Calculated properties

Zr (P63/mmc)
functional: r2SCAN
bulk modulus K: 90 GPa
observed: Zr (hcp, P63/mmc): bulk modulus 94.9 GPa

Ni2Zn2Ge (P-3m1, no. 164)
functional: r2SCAN
bulk modulus K: 139 GPa

Ca3Sn2As2Se2 (P-3m1, no. 164)
functional: HSE06
computed minimum direct band gap: 0.57 eV

Cs4Te3Se (P2/m, no. 10)
functional: r²SCAN+rVV10
shear modulus G: 10 GPa
E: 24 GPa

Hf4Ir2Pd2Sn2SbAs (R3m), interstitial He
functional: r2SCAN
He–host binding energy for a single guest atom: -0.99 eV
ΔV_rel(He_i): 2.4 Å3
net spin moment change of the simulation cell after inserting one helium atom: 0.00 Bohr magnetons

Ni3GaAlSi4 (Imm2, no. 44)
functional: r2SCAN
crystal density: 5.29 g/cc
E_hull (compound itself excluded from the hull): 14 meV/atom
energy of cohesion: 4.77 eV/atom
DOS(E_F): 0.20 per eV per atom

Pd2V5Mo2N6 (P3m1)
functional: r²SCAN+rVV10
heat of formation: -1.03 eV/atom

Sc3RuBr4 (I41/a, no. 88)
functional: r²SCAN+rVV10
heat of formation: -1.33 eV/atom

Zr11NbSn6 (P-31m), (0001) surface
functional: r2SCAN
surface energy: 1.53 J/m^2

AcSc7In8F48 (R-3)
functional: r²SCAN0
magnetic moment: 0.00 μ_B/atom

CoPtH (P4/mmm, no. 123)
functional: r2SCAN
magnetic moment: 0.00 μ_B/atom

K2ZnO2 (Ibam)
functional: HSE06
magnetic moment: 0.00 μ_B/atom

PbCdI4 (I41/a, no. 88)
functional: r²SCAN+rVV10
heat of formation: -0.66 eV/atom

K3TeF (Pm-3m, no. 221)
functional: r2SCAN
crystal density: 3.02 g/cc
E_hull (compound itself excluded from the hull): -39 meV/atom
energy of cohesion: 3.09 eV/atom

K2Mo2O7 (P-1, no. 2)
functional: r2SCAN
stabilization energy due to electron self-trapping: 0.86 eV
energy of the self-trapped electron level below the conduction band edge: 2.01 eV
Mo-site electron polaron level below the conduction band edge: 2.01 eV

Co2Au4Al2Si (I4/mmm, no. 139)
functional: r2SCAN
shear modulus G: 38 GPa
E: 106 GPa